Calculated properties

Task: estimate the PBEsol ΔSCF on r2SCAN+rVV10 geometries result for a surface Pt atom (bonded to 9 Pt, and to Cl of the adsorbate; level with the adsorbate-free surface's top heavy atom; one of 4 alike) beside the adsorbed product of the step HfCl4 → HfCl3* + Cl* on pristine platinum (111) substrate (0.94 nm⁻² coverage) (remark: its lab check passed, but had no case like this; the program warned about the relaxation's electronic state; the product may have lower forms).
Answer: Pt 4f7/2 binding energy (referenced to the Fermi level, calibrated to one measured line) 70.92 eV and Pt 4f7/2 chemical shift referenced to the substrate's own Pt 4f7/2 line -0.14 eV